When a Si dangling bond (backed by two N and one O) with As in place of the Si near the interface of Si4O5N2 on Si(001) (4.1 Å into the amorphous Si4O5N2 from interface 1) is calculated with HISS (remark: one site in one model; shallow levels aren't counted), the preferred charge state for a Fermi level at the Si valence-band edge is 0.00 e and the stable charge state with the Fermi level at the conduction band minimum of Si is -1 e.

We ran hybrid DFT (HSE06) on interstitial H near the Si(111)/SiO2 interface (3.4 Å into the amorphous SiO2 from interface 1, bonded to 1 O at charge +1, bonded to 1 Si at charge -1) (remark: one site in one model; shallow levels aren't counted; includes a wider rearrangement of the stack; its rebonding leaves an atom further out short of a bond) and found that its preferred charge state for a Fermi level at the Si valence-band edge is 1 e and its stable charge state with the Fermi level at the conduction band minimum of Si is -1 e.

When vacant N site near the junction of Si3N4 with the (111) surface of Si (1.2 Å into the amorphous Si3N4 from interface 1, at a site bonded to 3 Si) is calculated with hybrid DFT (HSE06) (remark: one site in one model; shallow levels aren't counted; the defect moves or rebonds away from this site), the preferred charge state for a Fermi level at the Si valence-band edge is 1 e and the stable charge state with the Fermi level at the conduction band minimum of Si is -1 e.

When interstitial hydrogen near the interfaces of a HfO2/SiO2 bilayer dielectric on Si(001) (1.4 Å into the amorphous SiO2 from interface 1, the upper (001) face of Si against SiO2, bonded to 2 Si at charge +1, bonded to 1 Si at charge -1) is calculated with TASK (remark: one site in one model; shallow levels aren't counted; its rebonding leaves an atom further out short of a bond; its depth differs with its charge), the preferred charge state for a Fermi level at the Si valence-band edge is 1 e and the stable charge state with the Fermi level at the conduction band minimum of Si is -1 e.